compound, space group, system, theory, remark, formation enthalpy [eV]
Mo₂SSe₃, "P3m1, no. 156", "neutral V_Mo (next to 3 S and 3 Se), 24-atom cell, from the pure elements", PBE+D3(BJ), -, 5.82
Pb5SnS4Se2, P-1, "neutral Sn-on-Se antisite, 24-atom cell, from the pure elements", PET-OMAD-S (machine-learned potential), -, 2.14
PtZrGe₂, "Pmn2₁, no. 31", "neutral V_Pt, 32-atom cell, from the pure elements", PET-OMAD-S (machine-learned potential), -, 1.71
CsBC7, Amm2, "neutral B vacancy, 36-atom cell, from the pure elements", PBE+D3(BJ), doubtful: it includes the strain energy of another functional's geometry, 6.73
GaAl3P3As, Cm, "neutral P vacancy (next to 2 Al and 2 Ga), under -1% of biaxial strain in the (001) plane (on the ordered crystal's own axes), 32-atom cell, from the pure elements", PET-OMat-S (machine-learned potential), -, 3.28
Ga₂CO, "P3m1, no. 156", "neutral V_Ga (next to 3 C and 1 O), 36-atom cell, from the pure elements", DFT-PBEsol, -, 4.91
Al₂In₃P₃As₂, "Cm, no. 8", "neutral V_In (site 2 of 3), 30-atom cell, from the pure elements", DFT-PBEsol, doubtful, 2.74
Pt3PdSi4, Pm, "neutral Pt vacancy (site 1 of 3), 32-atom cell, from the pure elements", DFT (r2SCAN), doubtful: it includes the strain energy of another functional's geometry, 1.67
Al₂GaAs₃, "P3m1, no. 156", "neutral V_As (next to 4 Al), 24-atom cell, from the pure elements", DFT (LDA), -, 3.76
BeZrSi, "P6₃/mmc, no. 194", "neutral Be_Si, 24-atom cell, from the pure elements", DFT-PBE, doubtful: it includes the strain energy of another functional's geometry, 1.15
SiGe₅N₈, "Pm, no. 6", "neutral V_Ge (site 3 of 5), 28-atom cell, from the pure elements", AM05, doubtful: it includes the strain energy of another functional's geometry, 9.40
MoN, P63/mmc, "neutral B interstitial, 32-atom cell, Mo-rich", PET-MAD-S 1.6 (machine-learned potential), -, 3.30